Computed values

Q: What does ωB97M(2)//PBE0-D3(BJ) give for the gas-phase reaction Co(dmap)3 + H2O → Co(OH)(dmap)2 + Hdmap (dmap: 1-dimethylamino-2-propoxo) (remark: not checked against measurements; a ground state's spin is unsure)?
A: The reaction enthalpy change, ΔH_rxn (298 K) is 4.6 kJ mol⁻¹.

Task: estimate the PBE0-D3(BJ) result for the gas-phase reaction SbH2(NiPr2) → SbH + HNiPr2 (remark: not checked against measurements).
Answer: reaction enthalpy change, ΔH_rxn (298 K) 63.2 kJ mol⁻¹ and entropy of reaction at 298 K and 1 bar 152 J/(mol K)

Q: What does optB88-vdW//PBE0-D3(BJ) give for the gas-phase reaction Si(CH3)3(OC(CF3)(CHC(CF3)(O))) → Si(CH3)3(OH) + CF3CCC(CF3)O (remark: not checked against measurements)?
A: The molar enthalpy of reaction at 298 K is 192.3 kJ mol⁻¹.

Task: estimate the PBE0-D3(BJ)//ωB97X-D3(BJ) result for the gas-phase reaction InCl3 + N2H4 → In(NH2NH)Cl2 + HCl.
Answer: enthalpy change from reactants to products at 298 K 92.9 kJ mol⁻¹

Q: What does RPBE//PBE0-D3(BJ) give for the gas-phase reaction Zn(iPr-amd)(C2H5) → Zn(C2H5) + iPr-amd (iPr-amd: N,N'-diisopropylacetamidinate) (remark: not checked against measurements)?
A: The molar enthalpy of reaction at 298 K is 279.3 kJ mol⁻¹.

Q: What does r²SCAN-D4//ωB97X-D3(BJ) give for the gas-phase reaction Ni(allyl)Cp + SiH2Cl2 → NiHCp + SiHCl2CH2CHCH2 (remark: not checked against measurements)?
A: The enthalpy change from reactants to products at 298 K is 121.6 kJ mol⁻¹.

Task: estimate the r²SCAN-D4//PBE0-D3(BJ) result for the gas-phase reaction Ti(C5Me5)(OMe)3 + NH3 → Ti(C5Me5)(NH2)(OMe)2 + MeOH (remark: not checked against measurements).
Answer: reaction enthalpy change, ΔH_rxn (298 K) 68.6 kJ mol⁻¹

Q: What does r²SCAN-D4//ωB97X-D3(BJ) give for the gas-phase silylation Pt(CH3)2(cod) + SiH4 → Pt(SiH3)(CH3)(cod) + CH4 (cod: 1,5-cyclooctadiene) (remark: not checked against measurements)?
A: The enthalpy change from reactants to products at 298 K is -93.9 kJ mol⁻¹.

Task: estimate the r²SCAN-D4//PBE0-D3(BJ) result for the gas-phase reaction GeMe3(OMe) → GeHMe3 + HCHO (remark: not checked against measurements).
Answer: reaction enthalpy change, ΔH_rxn (298 K) 133.7 kJ mol⁻¹

Task: estimate the ωB97M-V//PBE0-D3(BJ) result for the gas-phase reaction SiF3(NiPr2) → SiF3(NHiPr) + propene (remark: not checked against measurements).
Answer: reaction enthalpy change, ΔH_rxn (298 K) 65.3 kJ mol⁻¹, Gibbs free energy change of the reaction at 298 K and 1 bar 6 kJ mol⁻¹, Gibbs free energy change of the reaction at 500 K and 1 bar -34 kJ mol⁻¹ and Gibbs free energy change of the reaction at 700 K and 1 bar -74 kJ mol⁻¹

Q: What does PBE0-D3(BJ)//ωB97X-D3(BJ) give for the gas-phase ligand-exchange reaction MoO2Br2 + SiH2Cl2 → MoH(O)2Br + SiHBrCl2 (remark: not checked against measurements)?
A: The enthalpy change from reactants to products at 298 K is 48.4 kJ mol⁻¹.

Task: estimate the ωB97M-V//ωB97X-D3(BJ) result for the gas-phase insertion GeCl4 + SiCl2 → GeCl3SiCl3.
Answer: enthalpy change from reactants to products at 298 K -176.1 kJ mol⁻¹, ΔrG(100 °C, 1 bar) -114.1 kJ mol⁻¹, ΔrG(200 °C, 1 bar) -96.3 kJ mol⁻¹, ΔrG(300 °C, 1 bar) -78.4 kJ mol⁻¹ and ΔrG(400 °C, 1 bar) -60.5 kJ mol⁻¹

Q: What does CCSD(T)//PBE0-D3(BJ) give for the gas-phase reaction AlH3(NMe3) + H2O → AlH2(OH)(NMe3) + H2 (remark: not checked against measurements)?
A: The reaction enthalpy change, ΔH_rxn (298 K) is -123.0 kJ mol⁻¹.

Q: What does RPBE//PBE0-D3(BJ) give for the gas-phase reaction BH2Br → BH + HBr (remark: not checked against measurements)?
A: The molar enthalpy of reaction at 298 K is 426.8 kJ mol⁻¹.

Task: estimate the PBE0-D3(BJ)//ωB97X-D3(BJ) result for the gas-phase reaction C6H5NH2 + SiH(NH2)3 → H2 + Si(NH2)3(NHC6H5) (second reactant: a molecular model of a hydride on nitride; surface modeled: silicon nitride) (remark: not checked against measurements).
Answer: enthalpy change from reactants to products at 298 K -64.1 kJ mol⁻¹

Q: What does ωB97M-V//ωB97X-D3(BJ) give for the gas-phase ligand exchange AlH(CH3)2 + Zn(C2H5)2 → Al(C2H5)(CH3)2 + ZnH(C2H5) (remark: not checked against measurements)?
A: The enthalpy change from reactants to products at 298 K is -21.4 kJ mol⁻¹, the ΔrG(100 °C, 1 bar) is -21.0 kJ mol⁻¹, the ΔrG(200 °C, 1 bar) is -21.3 kJ mol⁻¹, the ΔrG(300 °C, 1 bar) is -21.6 kJ mol⁻¹ and the ΔrG(400 °C, 1 bar) is -22.1 kJ mol⁻¹.

Task: estimate the ωB97M-V//PBE0-D3(BJ) result for the gas-phase reaction Al(CH3CH(CH2)CH3)2(dmap) → Al(dmap) + CH3CH(CH3)CH2CH2CH(CH3)CH3 (dmap: 1-dimethylamino-2-propoxide) (remark: not checked against measurements).
Answer: molar enthalpy of reaction at 298 K 143.7 kJ mol⁻¹

Task: estimate the PW6B95-D3(BJ)//ωB97X-D3(BJ) result for the gas-phase reaction WO2Cl2 + N2H4 → WO2(NH2NH)Cl + HCl (remark: the same calculation in ωB97M-V missed its lab check on transition metals' reaction enthalpies).
Answer: enthalpy change from reactants to products at 298 K 8.9 kJ mol⁻¹

Q: What does ωB97M-V//PBE0-D3(BJ) give for the gas-phase reaction iPr-dad → CH3CH(CH3)NCHCHNCHCH3 + CH3 (iPr-dad: 1,4-diisopropyl-1,4-diazabutadiene)?
A: The molar enthalpy of reaction at 298 K is 293.7 kJ mol⁻¹.

Task: estimate the ωB97M(2)//PBE0-D3(BJ) result for the gas-phase reaction MoCl4(PMe3)2 + H2 → MoHCl3(PMe3)2 + HCl (remark: not checked against measurements).
Answer: reaction enthalpy change, ΔH_rxn (298 K) 87.2 kJ mol⁻¹

Q: What does PBE0-D3(BJ)//ωB97X-D3(BJ) give for the gas-phase abstraction Ni(tmeda)Cl2 + SiH3 → Ni(tmeda)Cl + SiH3Cl (tmeda: tetramethylethylenediamine) (remark: the same calculation in ωB97M-V missed its lab check on transition metals' reaction enthalpies)?
A: The enthalpy change from reactants to products at 298 K is -94.3 kJ mol⁻¹.

Q: What does CCSD(T)//PBE0-D3(BJ) give for the gas-phase reaction SnCl4 + HF → SnFCl3 + HCl (remark: not checked against measurements)?
A: The reaction enthalpy change, ΔH_rxn (298 K) is 32.9 kJ mol⁻¹.

Task: estimate the ωB97M-V//PBE0-D3(BJ) result for the gas-phase reaction WCl5 + H2 → WHCl4 + HCl (remark: not checked against measurements; spin-orbit coupling is treated only roughly).
Answer: reaction enthalpy change, ΔH_rxn (298 K) 73.1 kJ mol⁻¹, Gibbs free energy change of the reaction at 298 K and 1 bar 60 kJ mol⁻¹, Gibbs free energy change of the reaction at 500 K and 1 bar 51 kJ mol⁻¹ and Gibbs free energy change of the reaction at 700 K and 1 bar 43 kJ mol⁻¹

Q: What does RPBE//PBE0-D3(BJ) give for the gas-phase reaction NH2CH2CH2NH2 → 2 CH2NH2 (remark: not checked against measurements)?
A: The molar enthalpy of reaction at 298 K is 259.4 kJ mol⁻¹.